First-principles data

With GGA-PBE, we obtain for Cu2InAlO4 (P2/m, no. 10) (biaxial ε_∥ = -0.8%, (001) plane) a cell parameter a of 5.431 angstrom, a unit cell dimension b of 3.079 angstrom, a c-axis lattice parameter of 6.057 angstrom, a mass density of 5.734 g cm⁻³, an avg. NN distance r_NN of 1.909 angstrom and a minimum distance from O to its nearest neighbors of 1.859 angstrom.

Calculations on BiSbTe4 (C2/m, no. 12) with GGA-PBEsol yield a cell parameter a of 6.947 angstrom, a unit cell dimension b of 4.546 angstrom, a c-axis lattice parameter of 11.94 angstrom, a mass density of 7.407 g cm⁻³, an avg. NN distance r_NN of 3.078 angstrom and a β angle of the conventional unit cell of 90.48 °.

With r²SCAN, we obtain for ordered Sn0.5Si0.5O2 (R-3m, no. 166) a cell parameter a of 5.741 angstrom, a c-axis lattice parameter of 28.09 angstrom, a mass density of 2.619 g cm⁻³ and an avg. NN distance r_NN of 1.682 angstrom.

With GGA-PBEsol, we obtain for ordered Ga0.25Al0.75N (C2/m, no. 12) (biaxial ε_∥ = -1%, (001) plane) a cell parameter a of 10.20 angstrom, a unit cell dimension b of 3.270 angstrom, a c-axis lattice parameter of 10.30 angstrom, a mass density of 4.304 g cm⁻³, an avg. NN distance r_NN of 1.899 angstrom and a minimum distance from Ga to its nearest neighbors of 1.916 angstrom.

Calculations on Sr2CaV2O6 (Imm2) with PBE+U yield a cell parameter a of 3.883 angstrom, a unit cell dimension b of 19.80 angstrom and a c-axis lattice parameter of 3.985 angstrom.

Calculations on ordered Hf0.25Ti0.75O2 (Cm, no. 8) (biaxial ε_∥ = +1%, (100) plane) with GGA-PBEsol yield a cell parameter a of 12.48 angstrom, a unit cell dimension b of 3.870 angstrom, a c-axis lattice parameter of 8.810 angstrom, a mass density of 4.962 g cm⁻³, an avg. NN distance r_NN of 1.863 angstrom and a minimum distance from Ti to its nearest neighbors of 1.743 angstrom.

In the lab, unstrained HgI2 (P42/nmc) shows a density of 6.4 g/cm³ (300 K). In the lab, unstrained HgI2 (α (red, tetragonal), P42/nmc) shows a = 4.361, c = 12.45 Å. Calculations on α-HgI2 (P42/nmc) (-1.2% biaxial strain in the (001) plane) with PBE+D3(BJ) yield a cell parameter a of 4.358 angstrom, a c-axis lattice parameter of 12.55 angstrom, a mass density of 6.330 g cm⁻³, an avg. NN distance r_NN of 2.830 angstrom, a minimum distance from I to its nearest neighbors of 2.830 angstrom and a distance from iodine to the furthest atom in its first coordination sphere of 2.830 angstrom.

With GGA-PBEsol, we obtain for PbSiCSn (Cm, no. 8) (at 1 GPa) (remark: doubtful: the cells may differ in a second way, such as a distortion that only some of them made, so their differences needn't come from the stated change) a cell parameter a of 26.68 angstrom, a c-axis lattice parameter of 5.720 angstrom, a mass density of 7.581 g cm⁻³ and a volumetric strain of -3.150 %.

With GGA-PBEsol, we obtain for a two-dimensional crystal of WTe2 a cell parameter a of 3.496 angstrom, an avg. NN distance r_NN of 2.713 angstrom, a height difference Δz between the highest and lowest atoms of 3.626 angstrom, a minimum distance from Te to its nearest neighbors of 2.713 angstrom and a distance from tellurium to the furthest atom in its first coordination sphere of 2.713 angstrom.

With GGA-PBEsol, we obtain for ordered Ga0.5Al0.5N (P3m1, no. 156) ([11-20] axis strained uniaxially by +1%) a cell parameter a of 3.146 angstrom, a c-axis lattice parameter of 5.087 angstrom, a mass density of 4.718 g cm⁻³, an avg. NN distance r_NN of 1.910 angstrom, a minimum distance from Ga to its nearest neighbors of 1.934 angstrom and a distance from gallium to the furthest atom in its first coordination sphere of 1.961 angstrom.

With GGA-PBEsol, we obtain for WS3 (P4/ncc, no. 130) (at 3 GPa) a cell parameter a of 5.854 angstrom, a c-axis lattice parameter of 9.686 angstrom, a mass density of 5.603 g cm⁻³, an avg. NN distance r_NN of 2.174 angstrom, a minimum distance from S to its nearest neighbors of 2.135 angstrom and a distance from sulfur to the furthest atom in its first coordination sphere of 2.324 angstrom.

Calculations on MgCdZn2Te4 (Cm, no. 8) (biaxial ε_∥ = +2.25%, (001) plane) with GGA-PBE yield a cell parameter a of 15.24 angstrom, a unit cell dimension b of 4.596 angstrom, a c-axis lattice parameter of 7.697 angstrom, a mass density of 4.884 g cm⁻³, an avg. NN distance r_NN of 2.735 angstrom and a minimum distance from Te to its nearest neighbors of 2.688 angstrom.